First-principles data

Si6H12N3OP in R3m, #160
functional: r2SCAN+rVV10
enthalpy of formation: -0.33 eV/atom

BeHg3STe3 in Amm2, #38
functional: PET-OMat-S (machine-learned potential)
enthalpy of formation: -0.18 eV/atom

ordered InAs0.5Sb0.5 in F-43m, #216
functional: DFT (PBEsol)
enthalpy of formation: -0.11 eV/atom

InGaAl5P7 in R3m, #160
functional: PET-OMat-S (machine-learned potential)
enthalpy of formation: -0.53 eV/atom